Simulation summary

AlNi<sub>3</sub> [Pm-3m], migration of the S interstitial, highest-energy transition state of 3D migration, S with 5 Ni and 2 Al neighbors, host Ni off-site | DFT-r2SCAN (remark: run without spin, though r2SCAN would give the crystal moments) | vibrational quantum of S for the lower of two modes orthogonal to the reaction coordinate (rigid host): 38 meV | higher vibrational energy ħω of S perpendicular to the migration path (host atoms fixed): 75 meV